Calculated properties

| Formula | Space group | Theory | Result |
|---|---|---|---|
| NdIBr2 | C2/m | r²SCAN+rVV10 | conduction-band effective mass along the [101] axis 0.66 mₑ; electron effective mass along the b axis 0.73 mₑ; me* at 4° from [101̄] 2.5 mₑ |
| trigonal CrCoCu₂O₄ | P3̄m1, trigonal | HSE | computed VBM–CBM gap 2.54 eV |
| triclinic W₅V₄Nb₂ | P1̄, triclinic | r²SCAN | real part of the dielectric function at 633 nm -2.1; dielectric loss factor ε″ at 633 nm wavelength 25 |
| tetragonal RhFeYbGe₂ | I4̄m2, tetragonal | r²SCAN | Yb 5d contribution to N(EF) in states per eV per Yb atom 0.21; Yb 4f contribution to N(EF) in states per eV per Yb atom 1.13; Fe 3d contribution to N(EF) in states per eV per Fe atom 0.68; Rh 4d contribution to N(EF) in states per eV per Rh atom 0.36; Ge 4s contribution to N(EF) in states per eV per Ge atom 0.017; Ge 4p contribution to N(EF) in states per eV per Ge atom 0.15 |
| La2Ni4Ga3Ge | P-4m2 | r²SCAN | reflectivity (450 nm) 45 %; reflectivity (550 nm) 55 %; reflectivity (633 nm) 59 %; reflectivity (650 nm) 59 % |
| La2Ag2Ga3 | C2/m | r²SCAN | ρλ figure of merit along the worst transport axis 24.5 ×10⁻¹⁶ Ω m² |
| monoclinic Be₂TlF₅ | C2/c, monoclinic | r²SCAN shifted to the HSE06 gap | long-wavelength index of refraction 1.53; high-frequency relative permittivity 2.34; refractive index at 589 nm 1.55; Δn(λ → ∞) 0.005; birefringence at a wavelength of 589 nm 0.005; Abbe no. 45 |
| K3Bi3SnO8 | R-3m | r²SCAN shifted to the HSE06 gap | computed offset of the absorption onset above the band gap 1.08 eV; direct-transition absorption onset at α = 10 × 10⁴ cm⁻¹ 3.94 eV; direct-transition absorption coefficient α(589 nm) 0.00 per μm; ideal solar cell efficiency η (thickness L = 0.5 μm, direct absorption) 1.8 % |